rock salt ZrC (Fm-3m, No. 225)
functional: GGA-PBEsol
N(E<sub>F</sub>): 0.150 states/eV per atom
average band velocity magnitude at E<sub>F</sub>: 5.483 10⁵ m/s

MgAg<sub>2</sub> (Cmcm, No. 63), at 12 GPa
functional: EAM (force field)
mean atomic volume: 16.7 Å³ per atom

HfSnO<sub>4</sub> (R-3m, No. 166)
functional: LDA
remark: doubtful: it includes the strain energy of another functional's geometry
ΔH<sub>f</sub>: -2.88 eV atom⁻¹

Ta3WO8 (P2/m)
functional: PET-OMat-S (machine-learned potential)
remark: doubtful: it relaxed to a cell whose proportions differ from the given one's by over 8%
mean atomic volume: 12.3 Å³ per atom